When NbMnAs (Pnma) is calculated with GGA-PBE, the highest magnetic moment on any atom is 2.02 μB, the μ0M is 0.00 T, the absolute spin polarisation at the Fermi level is 0.0 % and the energy advantage of parallel spin alignment over the best alternative arrangement is -53 meV per magnetic atom. We ran r²SCAN on orthorhombic UNi4Si (Cmmm) and found that its highest magnetic moment on any atom is 1.83 μB, its μ0M is 0.00 T, its absolute spin polarisation at the Fermi level is 0.0 % and its energy advantage of parallel spin alignment over the best alternative arrangement is -27 meV per magnetic atom. We ran r²SCAN+U on Ba3FeO5 (Fmmm) (remark: the magnetic order is undecided) and found that its highest magnetic moment on any atom is 3.16 μB, its μ0M is 0.30 T, its absolute spin polarisation at the Fermi level is 100 % and its energy advantage of parallel spin alignment over the best alternative arrangement is 1 meV per magnetic atom. We ran r²SCAN+U on orthorhombic Ba2NiO3 (Cmcm) and found that its highest magnetic moment on any atom is 1.49 μB, its μ0M is 0.00 T and its energy advantage of parallel spin alignment over the best alternative arrangement is -134 meV per magnetic atom. When monoclinic AgCuFeF6 (C2) is calculated with r²SCAN, the highest magnetic moment on any atom is 3.94 μB and the μ0M is 0.38 T. When monoclinic Cr2NbWO8 (Cm) is calculated with r²SCAN, the highest magnetic moment on any atom is 2.34 μB, the μ0M is 0.00 T and the energy advantage of parallel spin alignment over the best alternative arrangement is -7 meV per magnetic atom. When triclinic Li2Fe2MoO5 (P-1) is calculated with r²SCAN+U, the highest magnetic moment on any atom is 3.43 μB, the μ0M is 0.00 T and the energy advantage of parallel spin alignment over the best alternative arrangement is -45 meV per magnetic atom. We ran r²SCAN+U+rVV10 on monoclinic Rb3Mn2F9 (Cm) (remark: the magnetic order is undecided) and found that its highest magnetic moment on any atom is 3.21 μB, its μ0M is 0.41 T and its energy advantage of parallel spin alignment over the best alternative arrangement is 0.0 meV per magnetic atom. When Ir2FeGa (P4/mmm) is calculated with r²SCAN, the highest magnetic moment on any atom is 3.39 μB, the μ0M is 0.94 T, the absolute spin polarisation at the Fermi level is 44 % and the energy advantage of parallel spin alignment over the best alternative arrangement is 16 meV per magnetic atom. When monoclinic Pb2YOsO6 (C2/m) is calculated with r²SCAN, the highest magnetic moment on any atom is 1.30 μB, the μ0M is 0.00 T and the energy advantage of parallel spin alignment over the best alternative arrangement is -74.8 meV per magnetic atom. When NaMnRuBr6 (P312) is calculated with r²SCAN+U+rVV10, the highest magnetic moment on any atom is 4.57 μB, the μ0M is 0.00 T and the energy advantage of parallel spin alignment over the best alternative arrangement is -6.1 meV per magnetic atom. We ran r²SCAN on orthorhombic Ti2MnSi2 (Immm) and found that its highest magnetic moment on any atom is 2.88 μB, its μ0M is 0.00 T, its absolute spin polarisation at the Fermi level is 0.0 % and its energy advantage of parallel spin alignment over the best alternative arrangement is -175 meV per magnetic atom. We ran r²SCAN on hexagonal CsNbBr3 (P63/mmc) and found that its highest magnetic moment on any atom is 1.71 μB, its μ0M is 0.00 T and its energy advantage of parallel spin alignment over the best alternative arrangement is -182 meV per magnetic atom. We ran r²SCAN+U on tetragonal BeCrO2 (P42/mmc) and found that its highest magnetic moment on any atom is 2.81 μB, its μ0M is 0.00 T and its energy advantage of parallel spin alignment over the best alternative arrangement is -419 meV per magnetic atom. When CsV2F6 (Imma) is calculated with r²SCAN+rVV10, the highest magnetic moment on any atom is 1.93 μB, the μ0M is 0.41 T, the absolute spin polarisation at the Fermi level is 100 % and the energy advantage of parallel spin alignment over the best alternative arrangement is 18 meV per magnetic atom. We ran GGA-PBE on cubic NpAs (Pm-3m) and found that its highest magnetic moment on any atom is 3.62 μB, its μ0M is 1.08 T, its absolute spin polarisation at the Fermi level is 95 % and its energy advantage of parallel spin alignment over the best alternative arrangement is 131 meV per magnetic atom. Experiment gives NpAs (NaCl type, Fm-3m) an ordered moment of 2.5 μB (single crystal, for Np, field-induced ferromagnetic state at 50 kOe, neutron diffraction). When cubic RbNiMoF6 (F-43m) is calculated with r²SCAN, the highest magnetic moment on any atom is 1.75 μB, the μ0M is 0.43 T and the energy advantage of parallel spin alignment over the best alternative arrangement is 11 meV per magnetic atom. We ran HSE on rhombohedral LiUSe2 (R-3m) and found that its highest magnetic moment on any atom is 2.70 μB, its μ0M is 0.35 T and its energy advantage of parallel spin alignment over the best alternative arrangement is -1 meV per magnetic atom. We ran r²SCAN+U on tetragonal LiMg2FeO4 (I4/mmm) and found that its highest magnetic moment on any atom is 3.93 μB, its μ0M is 0.00 T and its energy advantage of parallel spin alignment over the best alternative arrangement is -188 meV per magnetic atom. We ran r²SCAN+U+rVV10 on monoclinic Bi2MnFeO6 (Pc) and found that its highest magnetic moment on any atom is 3.88 μB, its μ0M is 0.00 T and its energy advantage of parallel spin alignment over the best alternative arrangement is -60 meV per magnetic atom. When hexagonal Ce3AcTe2F8 (P-6m2) is calculated with r²SCAN+U (remark: the magnetic order is undecided), the highest magnetic moment on any atom is 0.96 μB and the μ0M is 0.14 T. We ran r²SCAN on monoclinic Na4Al3Si3O13 (C2) (remark: the magnetic order is undecided) and found that its highest magnetic moment on any atom is 0.88 μB and its μ0M is 0.04 T. We ran r²SCAN on tetragonal LiTlCu2O4 (P42/mmc) and found that its highest magnetic moment on any atom is 0.52 μB, its μ0M is 0.00 T, its absolute spin polarisation at the Fermi level is 0.0 % and its energy advantage of parallel spin alignment over the best alternative arrangement is -17 meV per magnetic atom. When triclinic Cu2NiO3 (P-1) is calculated with r²SCAN, the highest magnetic moment on any atom is 1.55 μB and the μ0M is 0.00 T. We ran r²SCAN on NaMn2HS2 (I4mm) and found that its highest magnetic moment on any atom is 3.63 μB, its μ0M is 0.00 T and its energy advantage of parallel spin alignment over the best alternative arrangement is -377 meV per magnetic atom. When hexagonal UAuSi (P63/mmc) is calculated with GGA-PBE, the highest magnetic moment on any atom is 2.29 μB, the μ0M is 0.00 T, the absolute spin polarisation at the Fermi level is 0.0 % and the energy advantage of parallel spin alignment over the best alternative arrangement is -10.7 meV per magnetic atom. We ran r²SCAN+U on tetragonal KV2F7 (I4/mmm) and found that its highest magnetic moment on any atom is 1.42 μB, its μ0M is 0.00 T and its energy advantage of parallel spin alignment over the best alternative arrangement is -9 meV per magnetic atom. When monoclinic Li13Cr5O18 (C2/c) is calculated with r²SCAN+U+rVV10 (remark: the magnetic order is undecided), the highest magnetic moment on any atom is 1.66 μB. When EuPdAg4 (R3m) is calculated with r²SCAN (remark: the magnetic order is undecided), the highest magnetic moment on any atom is 6.81 μB, the μ0M is 0.00 T, the absolute spin polarisation at the Fermi level is 0.0 % and the energy advantage of parallel spin alignment over the best alternative arrangement is -1 meV per magnetic atom. When orthorhombic CoPO3F (Cmc21) is calculated with r²SCAN+U+rVV10, the highest magnetic moment on any atom is 2.59 μB, the μ0M is 0.00 T and the energy advantage of parallel spin alignment over the best alternative arrangement is -4 meV per magnetic atom. When tetragonal K3MnH5 (I4/mcm) is calculated with r²SCAN, the highest magnetic moment on any atom is 3.40 μB, the μ0M is 0.00 T and the energy advantage of parallel spin alignment over the best alternative arrangement is -23 meV per magnetic atom. We ran r²SCAN on tetragonal TaFe5Al2 (I41md) and found that its highest magnetic moment on any atom is 2.65 μB, its μ0M is 0.00 T, its absolute spin polarisation at the Fermi level is 0.0 % and its energy advantage of parallel spin alignment over the best alternative arrangement is -29 meV per magnetic atom.